1. orthorhombic HfPSe in Immm, no. 71: vdW-DF2 (remark: doubtful: it includes the strain energy of another functional's geometry) formation energy -0.90 eV/atom